First-principles data

monoclinic SiGe<sub>2</sub>N<sub>4</sub> (P2<sub>1</sub>/m), +3% (010) biaxial strain, out-of-plane dimension fixed; GGA-PBEsol; E(ε) − E(0) 30.50 meV atom⁻¹; mean in-plane stress σ<sub>∥</sub> (positive = tensile) 13.35 GPa
trigonal Re<sub>2</sub>S<sub>2</sub>SeTe (P3m1); DFT-LDA; DOS within ~0.4 eV of E<sub>F</sub> 0.823 states/eV per atom; spin polarisation in the vicinity of the Fermi level 2.47 %; largest atomic spin magnetic moment 0.110 μ_B
rhombohedral CoNi<sub>2</sub>Cu<sub>2</sub> (R3m), (0001) plane strained biaxially by -1%; EAM (force field); atomic volume 11.1 A^3/atom
hexagonal YLuH<sub>6</sub>O<sub>6</sub> (P-6); MACE-MPA-0 (machine-learned potential) (remark: doubtful: the cell is unstable against strain in DFT); bulk modulus B<sub>0</sub> 74 GPa